Computed values

According to vdW-DF-cx, Bi substituting for Si in Li4Ca2MgSi2N6 (space group C2/m) (1 in 4) has a M_tot per cell of 1 μB and a largest on-site spin moment of 0.242 μB.

At the PBEsol+D3 level, a S-on-F substitution (S_F) in HgGeF₆ (space group R-3) (1 of 24 replaced) shows a M_tot per cell of 1 μB and a largest on-site spin moment of 0.480 μB.

At the r2SCAN+D3(BJ)-ATM level, a neutral Cd interstitial (Cdᵢ) in Cd₃SSe₂ (space group P6₃mc) (supercell size: 48 atoms) (remark: doubtful) shows a M_tot per cell of 0.222 μB and a largest on-site spin moment of 0.066 μB.

According to WC, a neutral vacancy on the Al sublattice (V_Al) (next to 1 As and 3 P) in ordered Ga₀.₂₅Al₀.₇₅P₀.₅As₀.₅ (space group P3m1) (supercell size: 32 atoms) (remark: doubtful: the moment doesn't fit the electron count, so bands are partly filled on this k-mesh) has a M_tot per cell of 0.757 μB and a largest on-site spin moment of 0.068 μB.

According to PBEsol+U, P substituting for O (2-fold site) in wolframite-type InVO4 (space group P2/c) (6.25% P) has a M_tot per cell of 1 μB and a largest on-site spin moment of 0.989 μB.

According to TM, a neutral Cd vacancy (site 3 of 3) in MgCd5Te6 (space group R3) (24-atom cell) (remark: doubtful: the moment doesn't fit the electron count, so bands are partly filled on this k-mesh) has a M_tot per cell of 1.476 μB and a largest on-site spin moment of 0.172 μB.

At the r2SCAN+D3(BJ) level, a S-on-Br substitution (S_Br) (site 1 of 2) in SbBrCl₃ (space group P1) (1 of 6 replaced) shows a M_tot per cell of 1 μB and a largest on-site spin moment of 0.651 μB.

According to PBEsol+SOC, a neutral vacancy on the As sublattice (V_As) (next to 1 B) in Ga₂B₄As₃Sb₃ (space group P3m1) (supercell size: 36 atoms) (remark: doubtful) has a M_tot per cell of 1 μB.

At the N12 level, Co substituting for Ag in Ag2MnSnS4 (space group I-42m) (1 in 8) shows a M_tot per cell of 22 μB and a largest on-site spin moment of 4.121 μB.

According to MS-PBEl, a neutral K interstitial (Kᵢ) in Cs₂KInBr₄ (space group P2/m) (supercell size: 32 atoms) has a M_tot per cell of 1 μB and a largest on-site spin moment of 0.224 μB.

At the SCAN+rVV10 level, a neutral vacancy on the Ru sublattice (V_Ru) in Ba₂RuH₆ (space group Fm-3m) (supercell size: 36 atoms) shows a M_tot per cell of 2 μB and a largest on-site spin moment of 0.557 μB.

At the r2SCAN level, a Te-on-I substitution (Te_I) (4-fold site) in EuI₂ (space group P2₁/c) (1 of 16 replaced) shows a M_tot per cell of 55 μB and a largest on-site spin moment of 6.911 μB.

At the PBEsol level, Fe substituting for Cu in chalcopyrite CuInSe2 (space group I-42d) (25% Fe) shows a M_tot per cell of 3.042 μB and a largest on-site spin moment of 2.695 μB.

According to r2SCAN, a neutral F interstitial in B2PSb (space group R3m) (32-atom cell) (remark: doubtful: the moment doesn't fit the electron count, so bands are partly filled on this k-mesh) has a M_tot per cell of 0.773 μB and a largest on-site spin moment of 0.075 μB.

According to r2SCAN, a P-on-S substitution (P_S) in ordered MgS₀.₂₅Te₀.₇₅ (space group Pmm2) (1 of 4 replaced) has a M_tot per cell of 1 μB and a largest on-site spin moment of 0.482 μB.

At the r2SCAN+rVV10 level, V substituting for Sn in SnPtO4 (space group P2/m) (1 in 4) shows a M_tot per cell of 1 μB and a largest on-site spin moment of 0.898 μB.

According to r2SCAN, a Pt-on-Zn substitution (Pt_Zn) in kesterite Cu₂ZnGeS₄ (space group I-4) (1 of 5 replaced) has a M_tot per cell of 2 μB and a largest on-site spin moment of 0.622 μB.

At the PBEsol level, a neutral Ba vacancy in Ba2TlNbO6 (space group R-3) (40-atom cell) shows a M_tot per cell of 2 μB and a largest on-site spin moment of 0.119 μB.

At the r2SCAN level, a neutral vacancy on the Zn sublattice (V_Zn) in B1 ZnO (supercell size: 32 atoms) shows a M_tot per cell of 2 μB and a largest on-site spin moment of 0.130 μB.

According to r2SCAN, a neutral Mg vacancy in MgCd2HgS4 (space group P3m1) (32-atom cell) (remark: doubtful: the moment doesn't fit the electron count, so bands are partly filled on this k-mesh) has a M_tot per cell of 1.579 μB and a largest on-site spin moment of 0.296 μB.

At the rSCAN level, a Hf-on-Mg substitution (Hf_Mg) in geikielite (MgTiO₃) (space group R-3) (1 of 8 replaced) shows a M_tot per cell of 2 μB and a largest on-site spin moment of 0.281 μB.

According to LDA, a neutral vacancy on the N sublattice (V_N) (site 3 of 5) in ordered In₀.₈Ga₀.₂N (space group R3m) (supercell size: 30 atoms) (remark: doubtful) has a M_tot per cell of 0.000 μB and a largest on-site spin moment of 0.000 μB.

At the rVV10 level, a neutral Te vacancy (next to 2 Hf and 1 Zr) in HfZrSe3Te (space group Pm) (24-atom cell) (remark: doubtful: the moment doesn't fit the electron count, so bands are partly filled on this k-mesh) shows a M_tot per cell of 0.728 μB and a largest on-site spin moment of 0.106 μB.

According to LDA, Ru substituting for Ge in rutile GeO2 (space group P42/mnm) (1 in 16) has a M_tot per cell of 2 μB and a largest on-site spin moment of 1.331 μB.